Computed values

[DFT (r2SCAN)] GeVS2 (P63/mmc): incompressibility = 83 GPa
[DFT (r2SCAN)] MnPd6In (#107): incompressibility = 161 GPa
[r2SCAN+U] Ca2MnFeO5 (#62): incompressibility = 134 GPa
[DFT (r2SCAN)] Mg5PtIn (#123): incompressibility = 57 GPa
[DFT (r2SCAN)] Co3Si4 (#12): incompressibility = 172 GPa
[DFT (r2SCAN)] CaPd2Si2 (#129): incompressibility = 114 GPa
[DFT (r2SCAN)] Sc2HfN2 (#166): incompressibility = 143 GPa
[r2SCAN+rVV10] BaLa2Se3 (#164): incompressibility = 62 GPa
[r2SCAN+rVV10] BaBi4O6Br2 (#139): incompressibility = 47 GPa
[r2SCAN+rVV10] TiTe4 (#124): incompressibility = 34 GPa
[r2SCAN+rVV10] Cs2Pt3USe6 (#69): incompressibility = 28 GPa
[DFT (r2SCAN)] Y2Fe2C3 (#12): incompressibility = 132 GPa
[DFT (r2SCAN)] CrNi6Pd (P4/mmm): incompressibility = 186 GPa
[DFT (r2SCAN)] sodium thiosulfate (#14): incompressibility = 30 GPa
[DFT (r2SCAN)] Ti4ZnAl3 (P4/mmm): incompressibility = 118 GPa
[r2SCAN+rVV10] MgZn4Te5 (P3m1): incompressibility = 48 GPa
[DFT (r2SCAN)] ScHfCu2 (#123): incompressibility = 110 GPa
[r2SCAN+U] braunite Mn7SiO12: incompressibility = 183 GPa
[DFT (r2SCAN)] CaLaAl (P63/mmc): incompressibility = 40 GPa
[DFT (r2SCAN)] TaZnGa2 (#119): incompressibility = 141 GPa
[r2SCAN+U] Mn5Ti(PO4)6 (#1): incompressibility = 131 GPa
[r2SCAN+rVV10] NaReH2Cl8 (P-1): incompressibility = 12 GPa
[DFT (r2SCAN)] Mg4Ag3Zn (#166): incompressibility = 67 GPa
[r2SCAN+rVV10] CoPtSe4 (#12): incompressibility = 66 GPa